Computed values

Compound  Symmetry  Case  Method  Coherence fraction κC/κL at 300 K (MLIP, BTE) [%]  4ph share of the total scattering rate of heat-carrying phonons at 300 K (phonon BTE with an ML potential) [%]  Phonon mean free path at 50% cumulative lattice thermal conductivity at 300 K (BTE, machine-learning potential) [nm]  κL along a at 300 K (MLIP, BTE) [W/m·K]  BTE-calculated LTC along the b axis at 300 K using a machine-learning force field (MLFF) [W/m·K]  κph ∥ c (300 K, BTE, ML potential) [W/m·K]
Ag2Sn2Ge3P6  I-42m  temperature: 300  Boltzmann equation in PET-MAD, on a structure that the potential relaxed and DFT didn't  22.13  16.9  14.2  0.84  0.84  0.76